First-principles data

| formula | space group | system | functional | remark | result |
|---|---|---|---|---|---|
| Zr₃Au₂Cd | #123 | - | HSE06 hybrid DFT | - | lowest ω_opt(Γ) (< 0 if imaginary) 57.65 cm-1 |
| K₂HSI | #11 | - | DFT (PBEsol) | - | m_e* 0.35 m0 |
| KTlGeCl₆ | #216 | - | r2SCAN+rVV10 | - | m_e* 0.45 m0 |
| α-Mg | - | -3.6% [11-20] uniaxial strain, lateral dimensions fixed | r2SCAN+D3(BJ) | doubtful | strain energy per atom 7.579 meV atom⁻¹ |
| La₂Cu₂SbP | #187 | - | r2SCAN meta-GGA | - | ρ_calc 6.858 g/cc; average nearest-neighbor distance 2.695 Å; lattice parameter a 4.231 Å; unit-cell parameter c 8.710 Å; ⟨d⟩ from the Cu site to its 3 NNs 2.443 Å |
| FrAg₃S₂ | #12 | - | PET-MAD-S 1.6 (machine-learned potential) | doubtful: it relaxed to a cell whose proportions differ from the given one's by over 8% | average volume per atom 32.1 A^3/atom |
| Ta2MoSi | Ama2 | - | HSEsol | - | computed band gap 0.00 eV |
| LaRu₂B₂ | #139 | - | WC | - | electronic density of states near the Fermi level (within about 0.2 eV) 0.512 states/eV per atom |
| HgZn4SeTe4 | Cm | +1.5% biaxial strain in the (001) plane | r2SCAN+SOC | - | computed band gap 0.73 eV |
| VSn₃O₈ | #71 | - | r2SCAN meta-GGA | - | m_e* 2.94 m0 |
| HfTaNbC₃ | #44 | -1% strain applied along the [100] axis | DFT (PBEsol) | - | average volume per atom 11.3 A^3/atom |
| YSc2InN4 | Cmmm | - | r2SCAN meta-GGA | - | d_max from Sc to its first coordination shell 2.345 Å |